Calculated properties

HSE predicts that Ti substituting for Hf in ferroelectric orthorhombic hafnium dioxide (charge +2, spin 1, about C1 symmetry, nucleus: Hf with 7 O at 2.09 to 2.21 Å, 2.17 Å from the atom with the most spin) (remark: hardly checked against measurements for such a metal; a lower, rearranged state exists; the electron may be partly the host's own; the isotropic part lacks core polarization) has a principal ¹⁷⁷Hf hyperfine value (smallest in size) of -9.22 MHz, a principal ¹⁷⁷Hf hyperfine value (middle in size) of -9.60 MHz and a principal ¹⁷⁷Hf hyperfine value (largest in size) of -10.6 MHz.